Calculated properties

| Compound | Space group | Case | Theory | Remark | Result |
|---|---|---|---|---|---|
| Ti_Zn-H complex near the a-HfO2/a-InGaZn4O7 interface | - | 2.0 Å from interface 1 on the amorphous InGaZn4O7 side | r2SCAN meta-GGA | one site in one model; an unsure charge correction; not checked against measurements | reaction energy of passivation with H2 as the atomic reservoir, E_F at midgap of amorphous InGaZn4O7 (negative if exothermic) -1.50 eV |
| β-Si3N4 | No. 176 | Se incorporated on the N sublattice (Se_N), 3-fold Si-coordinated N site, mean distance 1.73 Å, total magnetic moment 0 μB for q = +1 and 1 μB for q = 0, metastable configuration for q = +1 | DD-r²SCAN + one-dimensional multiphonon theory with HSE06 coupling | one charge is never the lowest (negative U); one vibration describes it poorly; from an extrapolated curve; near or past the s-wave limit, so it only shows fast capture; such values missed their lab check badly, and real capture can be far faster | σ_n (direct multiphonon, 300 K, q = +1) 3.5e-13 cm² |
| lanthanum-doped TiO2 anatase with interstitial hydrogen (1 La in place of Ti and 1 H_int in 8 formula units) | - | lowest-energy config. found, stress = 0, SG P1, ideal anatase axes, a ≤ b, single domain, const. strain, T = 0 K | DFT-LDA | the same calculation in r2SCAN+rVV10 missed its lab check; the cell is polar, so this may be a frozen ferroelectric's response | a-axis large-signal dielectric constant κ for a ±1 MV/cm field swing 37.7; dielectric polarisation induced along a by a 1 MV cm⁻¹ field 3.25 μC/cm²; a-axis stored energy density U at 1 MV/cm 1.62 J/cm³ |
| Nb5Pt3O | No. 193 | structure optimized with r2SCAN | HSE06 + Boltzmann transport with a constant mean free path | the same calculation in r2SCAN missed its lab check; the mean Hall coefficient's sign depends on the scattering that is assumed; may not be converged; so anisotropic that a polycrystal's value can lie far from the mean | normal Hall coefficient at 295 K (low field along a, negative for n-type conduction) 9.65 ×10⁻¹⁰ m³/C; weak-field ordinary Hall constant at 295 K for a c-axis field (positive if hole-like) 8.48 ×10⁻¹⁰ m³/C; orientationally averaged weak-field ordinary Hall coefficient at 295 K 9.26 ×10⁻¹⁰ m³/C |
| Ca/Zr co-doped rocksalt AlN with 4.17% Ca and 4.17% Zr on the cation sites | - | 0 GPa, Al44Ca2Zr2N48 quasirandom supercell, single configuration | HSE06 on r²SCAN+rVV10 geometries | the same calculation in r2SCAN+rVV10 missed its lab check | energy difference from the wurtzite phase, E − E_wurtzite 292.7 meV per formula unit |
| bond scission of adsorbed CH3C(O)O that gives CH2C(O)O* and H* on molybdenum (321) | - | - | optB88-vdW//rev-vdW-DF2 | the same calculation in rev-vdW-DF2 missed its lab check | activation energy (E_a) relative to the adsorbed reactant state 0.94 eV |
| symmetric [001] tilt boundary Σ5(310) in fcc Ir | - | - | PBEsol+SOC + Landauer transport | the same calculation in r2SCAN missed its lab check | RA product 0.828 fΩ m²; average probability of electron reflection 61.7 %; conductance per area from the Landauer formula 0.7458 ×10¹⁵ S/m² |
| Ru(0001) (clean) vs. a-SiO2 (4.1 OH nm⁻²) | - | initial uptake of (2,4-dimethylpentadienyl)(ethylcyclopentadienyl)ruthenium after the inhibitor acetylacetone (enol) (100 Pa; a layer with a one-molecule gap in each cell wherever it stays), partial pressure of the precursor: 10 Pa | transition-state theory on r²SCAN+rVV10 (no better than guessing on published processes) | this method missed its lab check on sticking probabilities; first steps on ideal surfaces, not a film's selectivity; one patch of a glass that a learned potential made; the limits are for a further step that takes 1 s or no time; the slab has a lower form; this approach missed its lab check on selectivity; uptake on Ru(0001) may be too high; uptake on SiO2 is rough | log10 uptake-rate ratio, Ru(0001) over SiO2, at 150 °C (lower bound) 0.0; upper bound on log10 of the uptake-rate ratio, Ru(0001) to SiO2, at 150 °C 7.8 |
| a-InGaZnO (In:Ga:Zn = 10:1:1) | - | Zn atom (bonded to 5 O; 3.59 Å from the defect) at interstitial H (charge -1; as H on metal; nearest metals In at 1.8 Å, In at 2.1 Å, In at 2.9 Å, In at 2.9 Å and In at 3.2 Å) | HSE06 on r²SCAN geometries | such values missed their lab check; a learned potential made the glass; usually not the lowest form at this charge | ⁶⁷Zn C_Q 22.2 MHz |
| one indium atom incorporated on the iridium sublattice of IrSi at 0.8 Å below the silicon-terminated (011) face | - | shortest axis b, longest axis c, indium relaxes out of the lattice site | rev-vdW-DF2 | - | height h of In above the top atoms of the bare surface 0.97 Å; off-centre displacement of the indium atom 1.92 Å; minimum In–Ir interatomic distance 2.77 Å; minimum In–Si interatomic distance 2.88 Å; partial charge on In from Bader analysis 0.46 e; Δr_max (host atoms) 0.25 Å |
| cubic BN | - | vacancy-O pair (V_N–O_N), ground-state structure at each charge state q | r2SCAN meta-GGA | the pair may not be bound; not checked against measurements | relaxation volume at charge +2, Fermi level at the top of the valence band 0.2 Å³; defect relaxation volume in charge state +2 at E_F = E_CBM 1.2 Å³; lower bound over defect orientations of the formation energy change per unit tensile biaxial strain in the (001) plane, charge +2, Fermi level at VBM -14 meV/%; (dE_f/dε_∥)_max over orientations, (001) biaxial strain, tension positive, q = +2, E_F = E_VBM -2 meV/%; minimum ∂E_form/∂ε over orientations, uniaxial tension along [110] with lateral relaxation, charge state +2, Fermi level at E_v -15 meV/%; strain coefficient of the formation energy (tension positive) for uniaxial loading along [110] with free lateral relaxation, most positive over orientations, charge +2, Fermi level at E_V 6 meV/% |
| thiophene adsorbed on bare RuO2(110) | - | coverage 0.85 × 10¹⁴ cm⁻², molecular state | rev-vdW-DF2 | the same calculation in r2SCAN+rVV10 missed its lab check | E_ad (negative values indicate attraction to the surface) -2.07 eV |
| Ge(GeH3)2(OH)-H + HO2⁻ reaction (aqueous Ge–H oxidation, Ge cluster model) | - | 3 additional explicit water molecules, 1 M etchant, single-step oxidation | ωB97M-V/SMD//B3LYP-D4 | this method missed its lab check; B3LYP-D4 and ωB97M-V disagree, so the saddle may be misplaced; probably too high, as this functional overestimates saddles with a long O-O bond; ωB97M-V's barriers for Ge and SiGe are far above those from measured etch rates | ΔG‡ component at 25 °C from the electronic energy in vacuum 37.9 kJ/mol; continuum solvation contribution to ΔG‡ at 25 °C 43.5 kJ/mol; ΔZPE‡ at 25 °C -3.7 kJ/mol; thermal enthalpy contribution to ΔG‡ at 25 °C 2.3 kJ/mol; entropy term (-TΔS) of the free energy barrier at 25 °C 48.9 kJ/mol |
| densified a-SiO2 | - | one CH4 molecule, TS geometry at one supercell's bottleneck, ringed by 7 Si and 7 O atoms and centred 1.84 Å from the nearest atom of the empty host, with a closest H–O contact of 1.82 Å | r²SCAN+rVV10 | the glass is a bond-switching model | rigid-host harmonic ω_max of the guest 3390 cm^-1; 2nd highest harmonic frequency of the guest (host atoms fixed) 3270 cm^-1; 3rd highest harmonic vibrational wavenumber of the guest in the rigid glass 3250 cm^-1; 4th highest harmonic frequency of the guest (host atoms fixed) 3130 cm^-1; 5th highest harmonic frequency of the guest (host atoms fixed) 1600 cm^-1; 6th highest harmonic frequency of the guest (host atoms fixed) 1590 cm^-1 |
| slab model of the orthorhombic Pca21 HfO2 (001) surface (free-standing, 6 cation layers) | - | polar axis along c, under +3% biaxial strain, clean surfaces labeled by the as-cut polarization | HSE06 on r²SCAN+rVV10 geometries | not checked against measurements | ΔE_bulk of the parent crystal at the same strain vs. the strain-free m-phase (P21/c) 149.7 meV per cation |
| amorphous Ga-Zn oxide (Ga:Zn = 2:1) | - | O atom (bonded to 3 Ga and 1 Zn; 3.51 Å from the defect) at an O vacancy (charge +2; the missing O was bonded to 2 Ga and 2 Zn; nearest metals Ga at 1.8 Å, Zn at 2.3 Å, Zn at 2.6 Å, Ga at 2.6 Å and Zn at 3.0 Å) | r2SCAN meta-GGA | such values missed their lab check; a learned potential made the glass; includes a lasting rearrangement of the glass; the sign means little, as η is near 1 | ¹⁷O C_Q 2.60 MHz; asymmetry parameter η of the electric field gradient tensor 0.96 |